Computed values

[RPBE//r2SCAN+rVV10] strained Si(001)-2x1:H (−1.5% in-plane, negative for compression), reaction Si3H8(g) + H* → SiH3* + Si2H6(g) (exchange with a surface group; the molecule's Si atom gives one of its own H atoms to the leaving group, and takes the surface's) at a surface Si atom, periodic surface cell, 2.29 nm² (remark: not checked against measurements): reactant adsorption energy (negative if bound) = 0.47 eV, reaction energy ΔE, separated reactants → separated products = -0.06 eV, pre-desorption reaction energy, from separated reactants to adsorbed products = 0.22 eV, desorption energy of the gaseous product = -0.28 eV
[r2SCAN+rVV10] α-cristobalite SiO2(101) with 4.9 single silanols per nm², band of the O-H stretch of OH bonded to Si (2 modes per cell) at the reacting site before the step Hf-O-H* + ZrCl4 → Hf-O-ZrCl3* + HCl (earlier: HfCl4 binds at O-H and loses Cl as HCl, then H2O replaces the grafted group's Cl with OH, releasing HCl (three times)), 1.6 nm² cell (remark: such values missed their lab check in r2SCAN+rVV10): harmonic wave number of the lowest-energy mode in the band = 3777 cm^-1, upper end of the band's harmonic frequency range = 3795 cm^-1, harmonic vibrational frequency for an electric field normal to the surface = 3791 cm^-1, harmonic vibrational frequency (E ∥ surface) = 3784 cm^-1
[PBEsol ΔSCF on r2SCAN+rVV10 geometries] bare RuAl(110), surface Ru atom (bonded to 6 Al and 4 Ru, and to S of the adsorbate; 0.1 Å above the adsorbate-free surface's top heavy atom; one of 2 alike) beside intact adsorbed SO2, coverage 1.00 per nm² (remark: its lab check passed, but had no case like this; its calibration, in a metal, may not carry over): E_B(Ru 3d5/2) (E_F = 0, calibrated to one experimental line) = 278.85 eV
[r²SCAN] amorphous InGaZnO4 of low density (4.75 g/cm³), O atom (neighbours Ga at 1.87 Å (which has 4 O), Ga at 1.88 Å (4 O), Zn at 1.91 Å (4 O)), defect-free, quenched sample 5 (remark: not checked against measurements; a learned potential made the glass): ΔE_B(O 1s, initial state) with respect to the pristine-film O average = 0.73 eV
[CCSD(T)//ωB97X-D3(BJ)] gaseous AlMe2Et, name: ethyldimethylaluminium (remark: not checked against measurements; the ion is at best metastable): adiabatic electron affinity (EA_a) = 0.00 eV, vertical detachment energy of the anion = 0.70 eV
[PBE0-D3(BJ)] gaseous Mn(acac)2, acac: acetylacetonato: d_Mn-O (central atom-ligand bond) = 2.023 angstrom, intrinsic atomic orbital partial charge on the central manganese = 1.41 e, q_Bader(Mn), central atom = 1.54 e
[GGA-PBEsol] t-phase HfO2 (space group P42/nmc), lattice-matched to the polar phase's (001) plane under -2% biaxial strain, in its own preferred orientation by energy (remark: the same calculation in r2SCAN+rVV10 missed its lab check): energy relative to the polar o-phase (Pca2_1) film = 68.4 meV per formula unit
[B2GP-PLYP-D3(BJ)//ωB97X-D3(BJ)] the gas-phase dissociative ionization e⁻ + CuCl(CO) → Cu(CO)⁺ + Cl + 2 e⁻ (remark: not checked against measurements): thermochemical threshold E_th(0 K) = 11.67 eV
[harmonic transition-state theory on RPBE//rev-vdW-DF2] dissociation of Mo((CH3)3CN)2* into Mo((CH3)3CN)* and (CH3)3CN* on Mo(110) (remark: a ligand is bound by another atom than usual; the saddle is mainly another motion than the bond's breaking): 200 °C forward rate constant, log10(k/s⁻¹) = 10.0, 300 °C forward rate constant, log10(k/s⁻¹) = 10.6, 400 °C forward rate constant, log10(k/s⁻¹) = 11.0
[a mean-field microkinetic model on optB88-vdW//rev-vdW-DF2 (worse than guessing on published processes)] thermal ALD of Ru on Ru(0001) from Ru(EtCp)(dmpd), then HI, then H2, doses: 10 Pa for 2 s then 100 Pa for 10 s then 100 Pa for 10 s, with 5 s purges, dmpd: 2,4-dimethylpentadienyl (remark: this model missed its lab check; the model has no sink for the precursor's carbon, so any that stays limits growth; no growth of Ru, with solid C favoured; that may be false, as this functional puts deposition too far uphill; not yet steady): net GPC (Ru, 200 °C) = 0.00 atoms/nm²
[r2SCAN ΔSCF on r2SCAN+rVV10 geometries] adsorbate-free Rh(111), surface Rh atom (bonded to 9 Rh, and to P of the adsorbate; 0.1 Å above the adsorbate-free surface's top heavy atom) beside reacted PH3 (split into HP (on Rh) and 2 × H (on Rh)), at a coverage of 1.01/nm² (remark: its lab check passed, but had no case like this; other products may be lower): E_B(Rh 3d5/2) (E_F = 0, calibrated to one experimental line) = 307.12 eV, Rh 3d5/2 core-level shift with respect to the substrate line = -0.10 eV, initial-state term of ΔE_B(Rh 3d5/2) relative to the substrate line = -0.32 eV, Rh 3d5/2 core-level shift from the substrate line (final-state part only) = 0.22 eV
[r2SCAN+rVV10] gaseous ethylamine (EtNH2), N atom (bonded to 2 H and C), one molecule in free space: r(N-H) = 1.01 angstrom, r(N-C) = 1.46 angstrom
[transition-state theory on r2SCAN+rVV10] bare (110) face of NiAl, MoO2Cl2 adsorbed, simulation cell cross-section 0.92 nm² (remark: not checked against measurements; a structure isn't fully relaxed): activation energy for molecular desorption from the Arrhenius equation at 250 °C = 2.59 eV, log10(ν_des / s⁻¹) for desorption of the intact molecule at 250 °C = 18.5, common logarithm of k_des in s⁻¹ for the molecularly adsorbed species leaving intact at 150 °C = -12.3, common logarithm of k_des in s⁻¹ for the molecularly adsorbed species leaving intact at 250 °C = -6.4, common logarithm of k_des in s⁻¹ for the molecularly adsorbed species leaving intact at 350 °C = -2.4, common logarithm of k_des in s⁻¹ for the molecularly adsorbed species leaving intact at 450 °C = 0.4
[TASK on r2SCAN geometries] InGaZnO4 (R3m) containing 1.4×10²¹ cm⁻³ of Mg_Zn defects (11.1% of Zn sites), layered Ga/Zn ordering, periodically repeated neutral impurities, r2SCAN lattice of the pure host crystal, spin-orbit coupling not included (remark: not checked against measurements): conduction band velocity normalized to the undoped band's at the level one electron per dopant would reach (corrected for the dopant array's band folding) = 0.99, unfolded CB spectral weight at E_F assuming 1 e⁻ per dopant = 99 %, Mg contribution to the conduction band at the energy reached by filling it with one electron per dopant = 0.2 %, site-projected conduction-band weight (replaced atom, before doping, at the level reached with one electron per dopant) = 0.8 %
[HSE06-D3//r2SCAN+rVV10] atomic N adsorbed on 4H-SiC(0001), with one H on each top Si atom, coverage 1.02 per nm², reacted: NH (with H from the surface, on Si) (remark: not checked against measurements; other products may be lower): adsorption energy of the reacted state relative to the gas-phase molecule (negative if exothermic) = -3.71 eV
[r2SCAN+rVV10//rev-vdW-DF2] the reaction SiH2I2* → SiHI2* + H* on Si-terminated NbSi2(10-12) (remark: the same calculation in rev-vdW-DF2 missed its lab check; it probably has a faster way to split; no saddle, as the path falls straight to the products; further bonds break past the saddle): apparent barrier along the proposed path, referenced to the gas-phase reactant = -1.39 eV
[PBE0-D3(BJ)//ωB97X-D3(BJ)] As(SiH3)(g) dissociating to As(g) and SiH3(g) (remark: not checked against measurements): D_0 = 2.47 eV
[PBE0-D3(BJ)//ωB97X-D3(BJ)] dissociative electron attachment to gas-phase Pd(O2CH)2 yielding rearranged Pd(O2CH)⁻ and O2CH (remark: not checked against measurements): thermochemical threshold E_th(0 K) = 1.78 eV
[RPBE on PBEsol geometries] W (Im-3m), interstitial O at the 1/2⟨111⟩ edge dislocation, Burgers vector 1/2⟨111⟩, line along ⟨112⟩, glide plane (110), one defect per 7.7 Å of line (remark: the same calculation in r2SCAN missed its lab check): binding energy to the dislocation (positive = attractive) = 2.74 eV
[CCSD(T)//ωB97X-D3(BJ)] gas-phase dissociative ionization e⁻ + MoCpBr → MoCp⁺ + Br + 2 e⁻ (remark: not checked against measurements): thermochemical threshold E_th(0 K) = 10.56 eV